compound & symmetry & functional & average DOS within approximately ±0.2 eV of the Fermi level [states/eV per atom] \\
\hline
HfMoSi & P-62m & AM05 & 1.015 \\